DFT results

Crystal & Space group & Case & Theory & Remark & Result \\
\hline
In4O4SeS & P-6m2, #187 & (0001) biaxial strain, ε = +0.5% & DFT (LDA) & - & strain energy Es 0.412 meV per atom; average in-plane stress (tensile positive) 1.042 GPa \\
Sn8AuNi & C222, #21 & (001) biaxial strain, ε = +1% & DFT (LDA) & doubtful & strain energy Es 2.176 meV per atom \\